Simulation summary

Formula & Space group & Case & Theory & Remark & Result \\
\hline
GaN(0001), with OH on three in four of the top Ga atoms and H2O on the rest & - & C atom (in C2H6In; bonded to 3 H and In; one of 2 alike) of the adsorbed product of the step O-H* + InMe3 → O-InMe2* + CH4, coverage 0.95 per nm² & r²SCAN ΔSCF on r²SCAN+rVV10 geometries & its lab check passed, but had no case like this; the slab has an unscreened polarization field; the surface is metastable, as it has a lower form; the slab's own field lowers the top's lines by roughly 0.2 eV against the substrate's; the product may have lower forms & core-level C 1s binding energy (from the vacuum level of the adsorbate-free surface, calibrated to one measured line) 288.57 eV \\
C diffusion along the coincidence interface of Mo(110) with two sheets of graphene & - & 16 surface cells on 22 of graphene, rotated 6.2°, with graphene strained by -0.1% and -2.6% & r²SCAN+rVV10 & the same calculation in r2SCAN missed its lab check; an idealized interface; some host atoms leave their sites in the lowest form & segregation energy from its most stable site in bulk Mo (negative if bound) -1.83 eV \\
hydroxylated m-ZrO2(-111) with 2.3 terminal OH, 2.3 bridging OH and 2.3 H2O per nm² & - & reaction O-H* + MoO2Cl2 → O-MoO2Cl* + HCl (first ligand exchange), A_cell = 1.33 nm² & r²SCAN+rVV10 & not checked against measurements; includes a rearrangement of the surface; other bonds change too & adsorption energy before reaction (negative if bound) -2.31 eV \\
HfO4Zr & Pc, #7 & tungsten-vacancy pair (W_{Hf}–Va_{O}), polar orthorhombic phase, Hf and Zr in alternate (001) planes, charge +1, spin 1/2, on the O site with 2 Hf and 2 Zr at a mean 2.19 Å, about C1 symmetry, nucleus: W with 6 O at 1.94 to 2.16 Å, part of the defect and with the most spin & HSE06 & transition-metal guests' couplings missed their lab check; the orbital term is left out, and may be large; the isotropic part lacks core polarization; in a test radical the isotropic part was over 25% off the all-electron value & axial ¹⁸³W hyperfine coupling b (A∥ = a + 2b) -32.4 MHz \\
orthorhombic Bi2O9SrTa2 & Cmc2_1, #36 & substitutional selenium on the oxygen site (Se_{O}), at the 8b Wyckoff position, CN = 1 (Ta), d_avg = 1.89 Å, growth conditions most favourable for incorporation, Δμ(Se) = 0 eV, Δμ(O) = -1.52 eV, zero = pure element & r²SCAN with HSE06 band edges & not checked against measurements & formation energy with Fermi level at valence band top (charge +2) -1.52 eV; formation energy with Fermi level at valence band top (charge +1) 0.65 eV; formation energy with Fermi level at valence band top (charge 0) 1.95 eV \\
Ta & Im-3m, #229 & Co solute substituting for Ta at the 71° mixed dislocation with Burgers vector 1/2⟨111⟩, slip vector 1/2⟨111⟩ on (110), line sense along ⟨111⟩, one defect per 8.5 Å of dislocation length & PBEsol & - & distance from Co to its nearest atom (in the bulk) 2.77 Å; Löwdin charge of Co (in the bulk) 0.42 e \\
sublimation 1/2 Ga2(C5H4N)2(Me)4(s) → GaC7H10N(g) (C5H4N has SMILES [c-]1ccccn1) & - & type: molecular crystal, space group: C2/c, Z (primitive): 4, model: ordered (actual crystal disordered) & rev-vdW-DF2 & this method missed its lab check on differences between like compounds; probably too high, as the crystal has no thermal expansion or disorder & sublimation entropy at 298 K and 1 bar 228 J/(mol K) \\
amorphous Ga-Zn-O with Ga:Zn = 1:2 & - & O atom (of a hydroxyl; neighbours Ga at 2.04 Å (which has 5 O), Zn at 2.08 Å (4 O); H at 0.979 Å; 0.98 Å from the defect) at interstitial H (charge +1; as a hydroxyl; nearest metals Ga at 2.4 Å, Zn at 2.5 Å, Zn at 2.6 Å, Zn at 2.8 Å and Ga at 2.9 Å), spectral broadening 1 eV, measured ZnO peak used as the energy calibration standard & r²SCAN with half a core hole & such values missed their lab check; a learned potential made the glass; includes a lasting rearrangement of the glass & onset of the O K-edge absorption (where the cross-section reaches 0.25 Mb) 533.58 eV; centroid of the O K-edge absorption (over 528 to 548 eV) 539.91 eV; peak energy of the O K-edge absorption (1st of 2 peaks) 535.1 eV; peak energy of the O K-edge absorption (2nd of 2 peaks) 539.2 eV \\
the reaction RuCl2(CO)3* → RuCl(CO)3* + Cl* on Al/Ru-terminated RuAl(110) & - & - & rev-vdW-DF2 & this method missed its lab check; the barrier may be too low, as DFT didn't follow the whole path; it probably has a faster way to split & activation barrier from the adsorbed reactant 0.10 eV; energy of the transition state relative to the gas-phase reactant -4.79 eV \\
hexagonal La2O3 & - & substitutional strontium on the lanthanum site (Sr_{La}) & HSE06 & not checked against measurements & highest stable charge 2 e \\
perovskite CaTiO3 with 2 Nd for Ca and 1 Ca vacancy in 8 formula units & - & lowest arrangement found, stress-free, space group Pmm2, pseudocubic axes a ≤ b ≤ c, single domain at 0 K and fixed strain & r²SCAN+rVV10 with PBEsol's Born charges and ε∞ & this method missed its lab check; the perovskite cell's tilts and polarity may come from its cation order; the cell is polar, so this may be a frozen ferroelectric's response; r2SCAN+rVV10 overestimates undoped CaTiO3's permittivity & permittivity between fields of ±1 MV/cm (along a) 129; polarization induced by 1 MV/cm (along a) 11.33 μC/cm²; energy density stored at 1 MV/cm (along a) 5.05 J/cm³ \\
wurtzite AlN & P63mc & O on N's site next to Zr on Al's site, charge +1, spin 1/2, about Cs symmetry, nucleus: Al with 4 N at 1.86 to 1.93 Å, 2.95 Å from the atom with the most spin, mean of 2 alike & r²SCAN on HSE06 geometries & the isotropic part lacks core polarization & isotropic ²⁷Al hyperfine coupling a 7.04 MHz; axial ²⁷Al hyperfine coupling b (A∥ = a + 2b) -0.42 MHz \\